DFT results

Crystal & Space group & Theory & Magnetic moment per atom [μ_B/atom] \\
\hline
Cr2Ta4O13 & C2/m & r2SCAN+U & 0.00 \\